First-principles data

* Fe8Co4GaGe3 (space group P-43m): GGA-PBEsol single-crystal elastic constant C44 142.7 GPa, largest local magnetic moment (spin contribution) 2.666 μB, ν_VRH 0.340, polycrystalline longitudinal sound velocity 6.028 km s⁻¹, S-wave velocity of the polycrystalline material 2.967 km s⁻¹, elastic Debye temperature θ_D 443.9 K
* CdSnO3 (space group R32): SevenNet-l3i5 (machine-learned potential) single-crystal elastic constant C44 42.74 GPa, ν_VRH 0.360, polycrystalline longitudinal sound velocity 5.336 km s⁻¹, S-wave velocity of the polycrystalline material 2.494 km s⁻¹, elastic Debye temperature θ_D 350.8 K [expt.: CdSnO3 (perovskite structure, Pnma): longitudinal speed of sound = 6.33 km/s (polycrystal), transverse speed of sound = 3.38 km/s (polycrystal)]
* Zr5W4 (space group I4/mmm): PET-OMAD-S (machine-learned potential) single-crystal elastic constant C44 32.39 GPa, ν_VRH 0.364, polycrystalline longitudinal sound velocity 3.917 km s⁻¹, S-wave velocity of the polycrystalline material 1.810 km s⁻¹, elastic Debye temperature θ_D 228.3 K
* half-Heusler ZrPdPb: r²SCAN single-crystal elastic constant C44 58.53 GPa, ν_VRH 0.307, polycrystalline longitudinal sound velocity 4.331 km s⁻¹, S-wave velocity of the polycrystalline material 2.284 km s⁻¹, elastic Debye temperature θ_D 270.3 K
* RbKZnTe (space group F4̄3m, No. 216): GGA-PBEsol single-crystal elastic constant C44 12.72 GPa, ν_VRH 0.264, polycrystalline longitudinal sound velocity 2.749 km s⁻¹, S-wave velocity of the polycrystalline material 1.557 km s⁻¹, elastic Debye temperature θ_D 157.3 K
* Ca₃Cu₂Cd₂P₄ (space group P3̄m1, No. 164): PET-OMAD-S (machine-learned potential) single-crystal elastic constant C44 39.93 GPa, ν_VRH 0.237, polycrystalline longitudinal sound velocity 5.254 km s⁻¹, S-wave velocity of the polycrystalline material 3.085 km s⁻¹, elastic Debye temperature θ_D 378.6 K
* GeGaBiSe (space group P3m1), on the lattice of GeGaSbSe: rev-vdW-DF2 single-crystal elastic constant C44 17.29 GPa, ν_VRH 0.303
* MgScZr (space group I4mm, No. 107): MACE-MPA-0 (machine-learned potential) single-crystal elastic constant C44 57.76 GPa, ν_VRH 0.256, polycrystalline longitudinal sound velocity 5.249 km s⁻¹, S-wave velocity of the polycrystalline material 3.005 km s⁻¹, elastic Debye temperature θ_D 349.0 K
* NbMo (space group Pm3̄m, No. 221): HSE12s single-crystal elastic constant C44 34.01 GPa, ν_VRH 0.383, polycrystalline longitudinal sound velocity 5.793 km s⁻¹, S-wave velocity of the polycrystalline material 2.526 km s⁻¹, elastic Debye temperature θ_D 334.3 K [expt.: Nb0.5Mo0.5 (alloy, bcc, Im-3m): Debye temperature = 380 K (calorimetric)]
* CaNiO (space group P4₂/mmc, No. 131): HSE single-crystal elastic constant C44 35.49 GPa, ν_VRH 0.278, polycrystalline longitudinal sound velocity 6.254 km s⁻¹, S-wave velocity of the polycrystalline material 3.469 km s⁻¹, elastic Debye temperature θ_D 470.7 K
* Hf₄FeIr₃ (space group I4/mmm, No. 139): GGA-PBEsol single-crystal elastic constant C44 72.23 GPa, largest local magnetic moment (spin contribution) 1.417 μB
* CsK₂F₃ (space group P3̄m1, No. 164): PET-MAD-S 1.6+D3(BJ) (machine-learned potential) single-crystal elastic constant C44 21.46 GPa, ν_VRH 0.304, polycrystalline longitudinal sound velocity 3.882 km s⁻¹, S-wave velocity of the polycrystalline material 2.061 km s⁻¹, elastic Debye temperature θ_D 248.5 K
* CdHg3S4 (space group P-43m): HSE single-crystal elastic constant C44 27.27 GPa, ν_VRH 0.361, polycrystalline longitudinal sound velocity 3.518 km s⁻¹, S-wave velocity of the polycrystalline material 1.642 km s⁻¹, elastic Debye temperature θ_D 186.2 K
* TaCo₂Al₅ (space group I4/mmm, No. 139), under 6 GPa: PET-OMAD-S (machine-learned potential) single-crystal elastic constant C44 119.5 GPa, ν_VRH 0.213, polycrystalline longitudinal sound velocity 6.837 km s⁻¹, S-wave velocity of the polycrystalline material 4.128 km s⁻¹, elastic Debye temperature θ_D 578.7 K
* Be₃CdHg₃S₇ (space group R3m, No. 160): PET-OMAD-S (machine-learned potential) single-crystal elastic constant C44 22.52 GPa, ν_VRH 0.337, polycrystalline longitudinal sound velocity 4.145 km s⁻¹, S-wave velocity of the polycrystalline material 2.055 km s⁻¹, elastic Debye temperature θ_D 253.0 K
* RbPbBi (space group P6₃mc, No. 186): PET-MAD-S 1.6+D3(BJ) (machine-learned potential) single-crystal elastic constant C44 16.31 GPa, ν_VRH 0.258, polycrystalline longitudinal sound velocity 2.350 km s⁻¹, S-wave velocity of the polycrystalline material 1.343 km s⁻¹, elastic Debye temperature θ_D 128.7 K
* Sc₂RuAu (space group Fm3̄m, No. 225): GGA-PBEsol single-crystal elastic constant C44 55.91 GPa, ν_VRH 0.389, polycrystalline longitudinal sound velocity 4.457 km s⁻¹, S-wave velocity of the polycrystalline material 1.899 km s⁻¹, elastic Debye temperature θ_D 247.2 K
* NbMo8 (space group I4/mmm): MACE-MPA-0 (machine-learned potential) single-crystal elastic constant C44 79.97 GPa, ν_VRH 0.342, polycrystalline longitudinal sound velocity 6.713 km s⁻¹, S-wave velocity of the polycrystalline material 3.294 km s⁻¹, elastic Debye temperature θ_D 437.4 K
* MgZrIrAl (space group F4̄3m, No. 216): GGA-PBEsol single-crystal elastic constant C44 101.7 GPa, ν_VRH 0.312, polycrystalline longitudinal sound velocity 5.280 km s⁻¹, S-wave velocity of the polycrystalline material 2.761 km s⁻¹, elastic Debye temperature θ_D 362.3 K
* Cd₃Hg₃S₂Te₄ (space group P3m1, No. 156): Stillinger-Weber (force field) single-crystal elastic constant C44 17.97 GPa, ν_VRH 0.319, polycrystalline longitudinal sound velocity 3.302 km s⁻¹, S-wave velocity of the polycrystalline material 1.702 km s⁻¹, elastic Debye temperature θ_D 181.4 K
* NiAg₂Cu₄ (space group R3m, No. 160): PET-OMat-S (machine-learned potential) single-crystal elastic constant C44 31.68 GPa, ν_VRH 0.360, polycrystalline longitudinal sound velocity 4.394 km s⁻¹, S-wave velocity of the polycrystalline material 2.055 km s⁻¹, elastic Debye temperature θ_D 289.5 K
* ordered CsZnSb₀.₅P₀.₅ (space group P6̄m2, No. 187): GGA-PBEsol single-crystal elastic constant C44 13.69 GPa, ν_VRH 0.244, polycrystalline longitudinal sound velocity 3.406 km s⁻¹, S-wave velocity of the polycrystalline material 1.983 km s⁻¹, elastic Debye temperature θ_D 207.2 K
* Cr₇Sn (space group I4/mmm, No. 139): SevenNet-0 (machine-learned potential) (remark: doubtful: it relaxed to a cell whose proportions differ from the given one's by over 8%) single-crystal elastic constant C44 64.08 GPa, ν_VRH 0.387, polycrystalline longitudinal sound velocity 5.597 km s⁻¹, S-wave velocity of the polycrystalline material 2.400 km s⁻¹, elastic Debye temperature θ_D 343.8 K
* ZnSiSe (space group P3m1): PET-MAD-S 1.6 (machine-learned potential) single-crystal elastic constant C44 34.36 GPa, ν_VRH 0.272, polycrystalline longitudinal sound velocity 4.633 km s⁻¹, S-wave velocity of the polycrystalline material 2.593 km s⁻¹, elastic Debye temperature θ_D 326.7 K
* Ba₂Ag₄InGe₃ (space group P4̄m2, No. 115), in the unit cell of Ba₂Ag₄InSn₃: PET-OMAD-S (machine-learned potential) single-crystal elastic constant C44 20.44 GPa, ν_VRH 0.294, polycrystalline longitudinal sound velocity 2.890 km s⁻¹, S-wave velocity of the polycrystalline material 1.562 km s⁻¹, elastic Debye temperature θ_D 175.8 K
* V₃Mn₃Sb₂ (space group R32, No. 155): SevenNet-l3i5 (machine-learned potential) single-crystal elastic constant C44 25.46 GPa, ν_VRH 0.403, polycrystalline longitudinal sound velocity 4.345 km s⁻¹, S-wave velocity of the polycrystalline material 1.755 km s⁻¹, elastic Debye temperature θ_D 242.5 K
* Cd3Hg4Se2Te5 (space group R3m): SevenNet-0 (machine-learned potential) single-crystal elastic constant C44 8.16 GPa, ν_VRH 0.379, polycrystalline longitudinal sound velocity 2.690 km s⁻¹, S-wave velocity of the polycrystalline material 1.187 km s⁻¹, elastic Debye temperature θ_D 122.2 K
* SiSb₄Te₇ (space group P3̄m1, No. 164): rev-vdW-DF2 single-crystal elastic constant C44 31.14 GPa, ν_VRH 0.227
* Ba2Sr2SiGe (space group P-4m2): PET-MAD-S 1.6 (machine-learned potential) single-crystal elastic constant C44 10.06 GPa, ν_VRH 0.275, polycrystalline longitudinal sound velocity 3.512 km s⁻¹, S-wave velocity of the polycrystalline material 1.956 km s⁻¹, elastic Debye temperature θ_D 190.0 K
* EuMg2Ge2 (space group I4/mmm): PET-OMat-S (machine-learned potential) single-crystal elastic constant C44 25.29 GPa, ν_VRH 0.256, polycrystalline longitudinal sound velocity 4.113 km s⁻¹, S-wave velocity of the polycrystalline material 2.356 km s⁻¹, elastic Debye temperature θ_D 274.6 K
* ordered Pd₂AgMg₀.₅Zn₀.₅ (space group P4/mmm, No. 123): PET-MAD-S 1.6 (machine-learned potential) single-crystal elastic constant C44 73.95 GPa, ν_VRH 0.348, polycrystalline longitudinal sound velocity 4.125 km s⁻¹, S-wave velocity of the polycrystalline material 1.992 km s⁻¹, elastic Debye temperature θ_D 268.1 K
* Ga5Al2As3Sb4 (space group R3m): PET-OMat-S (machine-learned potential) single-crystal elastic constant C44 28.30 GPa, ν_VRH 0.247, theoretical Vickers hardness (H_v, empirical model) 4.689 GPa, polycrystalline longitudinal sound velocity 4.368 km s⁻¹, S-wave velocity of the polycrystalline material 2.532 km s⁻¹, elastic Debye temperature θ_D 277.9 K